## SnSb₃ (space group No. 25)
r2SCAN+rVV10 results
CIELAB lightness L*: 92
CIE 1976 a* coordinate: 0.00
CIELAB yellow-blue coordinate b*: -1
chroma C*: 1

## Zr₅Sb₃S (space group No. 193)
DFT (r2SCAN) results
CIELAB lightness L*: 77
CIE 1976 a* coordinate: 3
CIELAB yellow-blue coordinate b*: 9
chroma C*: 10

## V₅Cr₄Co (space group No. 123)
DFT (r2SCAN) results
CIELAB lightness L*: 80
CIE 1976 a* coordinate: 0.00
CIELAB yellow-blue coordinate b*: -2
chroma C*: 2

## Mg₁₂PtIn₃ (space group No. 123)
DFT (r2SCAN) results
CIELAB lightness L*: 92
CIE 1976 a* coordinate: 2
CIELAB yellow-blue coordinate b*: 2
chroma C*: 3

## Mg5Au6Ga (space group Immm)
DFT (r2SCAN) results
CIELAB lightness L*: 94
CIE 1976 a* coordinate: -1
CIELAB yellow-blue coordinate b*: 0.00
chroma C*: 1

## Zr5Fe4Zn (space group P4/mmm)
DFT (r2SCAN) results
CIELAB lightness L*: 77
CIE 1976 a* coordinate: 1
CIELAB yellow-blue coordinate b*: 0.00
chroma C*: 1

## Zr₃Rh₂AuZn₃ (space group No. 189)
DFT (r2SCAN) results
CIELAB lightness L*: 80
CIE 1976 a* coordinate: -4
CIELAB yellow-blue coordinate b*: 3
chroma C*: 5

## Pd2Cu2Au (space group C2/m)
DFT (r2SCAN) results
CIELAB lightness L*: 81
CIE 1976 a* coordinate: 1
CIELAB yellow-blue coordinate b*: 5
chroma C*: 5

## BaYb₂Sb₂ (space group No. 164)
r2SCAN+rVV10 results
CIELAB lightness L*: 62
CIE 1976 a* coordinate: -3
CIELAB yellow-blue coordinate b*: -3
chroma C*: 4

## SrCuP₂ (space group No. 63)
DFT (r2SCAN) results
CIELAB lightness L*: 71
CIE 1976 a* coordinate: 6
CIELAB yellow-blue coordinate b*: 11
chroma C*: 12

## V₃Co₅ (space group No. 65)
DFT (r2SCAN) results
CIELAB lightness L*: 82
CIE 1976 a* coordinate: 1
CIELAB yellow-blue coordinate b*: -3
chroma C*: 3

## Sc8SnS4 (space group I4/m)
DFT (r2SCAN) results
CIELAB lightness L*: 72
CIE 1976 a* coordinate: 0.00
CIELAB yellow-blue coordinate b*: 6
chroma C*: 6

## Li₃AuGa₂ (space group No. 141)
DFT (r2SCAN) results
CIELAB lightness L*: 86
CIE 1976 a* coordinate: -6
CIELAB yellow-blue coordinate b*: 31
chroma C*: 31

## ordered Ba₀.₂Sr₀.₈NbO₃ (space group No. 123)
DFT (r2SCAN) results
CIELAB lightness L*: 63
CIE 1976 a* coordinate: 54
CIELAB yellow-blue coordinate b*: 65
chroma C*: 85

## Ni₂Ta₉S₆ (space group No. 189)
DFT (r2SCAN) results
CIELAB lightness L*: 73
CIE 1976 a* coordinate: 4
CIELAB yellow-blue coordinate b*: 3
chroma C*: 5

## MgNiZn3 (space group P1)
DFT (r2SCAN) results
CIELAB lightness L*: 82
CIE 1976 a* coordinate: 1
CIELAB yellow-blue coordinate b*: -3
chroma C*: 3

## Mn2CoGaC (space group P4/mmm)
DFT (r2SCAN) results
CIELAB lightness L*: 68
CIE 1976 a* coordinate: 7
CIELAB yellow-blue coordinate b*: -1
chroma C*: 7

## Am₂CrGa₆ (space group No. 225)
DFT (r2SCAN) results
CIELAB lightness L*: 79
CIE 1976 a* coordinate: -2
CIELAB yellow-blue coordinate b*: 5
chroma C*: 5

## ScMgGaAl (space group No. 47)
DFT (r2SCAN) results
CIELAB lightness L*: 82
CIE 1976 a* coordinate: -1
CIELAB yellow-blue coordinate b*: -2
chroma C*: 2

## Sr4Cu (space group Pm-3m)
DFT (r2SCAN) results
CIELAB lightness L*: 87
CIE 1976 a* coordinate: -7
CIELAB yellow-blue coordinate b*: 18
chroma C*: 19

## Ca₁₀Sn₆F (space group No. 121)
DFT (r2SCAN) results
CIELAB lightness L*: 78
CIE 1976 a* coordinate: -5
CIELAB yellow-blue coordinate b*: 1
chroma C*: 5

## PtBiSb (space group No. 198)
DFT (r2SCAN) results
CIELAB lightness L*: 82
CIE 1976 a* coordinate: 0.00
CIELAB yellow-blue coordinate b*: -2
chroma C*: 2

## Zr₂IrSi₂ (space group No. 71)
DFT (r2SCAN) results
CIELAB lightness L*: 75
CIE 1976 a* coordinate: -2
CIELAB yellow-blue coordinate b*: 4
chroma C*: 4

## SrNb₅O₈ (space group No. 83)
DFT (r2SCAN) results
CIELAB lightness L*: 69
CIE 1976 a* coordinate: -2
CIELAB yellow-blue coordinate b*: 0.00
chroma C*: 2

## Ir₃ZnIn₂ (space group No. 123)
DFT (r2SCAN) results
CIELAB lightness L*: 76
CIE 1976 a* coordinate: 1
CIELAB yellow-blue coordinate b*: 4
chroma C*: 4

## Pd₈In₂Sb (space group No. 12)
DFT (r2SCAN) results
CIELAB lightness L*: 79
CIE 1976 a* coordinate: 1
CIELAB yellow-blue coordinate b*: 6
chroma C*: 6

## FeAgZn4 (space group P4/mmm)
DFT (r2SCAN) results
CIELAB lightness L*: 82
CIE 1976 a* coordinate: 5
CIELAB yellow-blue coordinate b*: -3
chroma C*: 5

## YGa₂ (space group No. 141)
DFT (r2SCAN) results
CIELAB lightness L*: 71
CIE 1976 a* coordinate: 0.00
CIELAB yellow-blue coordinate b*: -2
chroma C*: 2

## Pt₄AgZn₅ (space group No. 123)
DFT (r2SCAN) results
CIELAB lightness L*: 81
CIE 1976 a* coordinate: 0.00
CIELAB yellow-blue coordinate b*: 10
chroma C*: 10

## Pt₆AuIn (space group No. 123)
DFT (r2SCAN) results
CIELAB lightness L*: 85
CIE 1976 a* coordinate: -2
CIELAB yellow-blue coordinate b*: 5
chroma C*: 6

## ScRh₅ (space group No. 65)
DFT (r2SCAN) results
CIELAB lightness L*: 87
CIE 1976 a* coordinate: 0.00
CIELAB yellow-blue coordinate b*: 2
chroma C*: 2

## AuSbS (space group No. 198)
DFT (r2SCAN) results
CIELAB lightness L*: 71
CIE 1976 a* coordinate: 2
CIELAB yellow-blue coordinate b*: 0.00
chroma C*: 2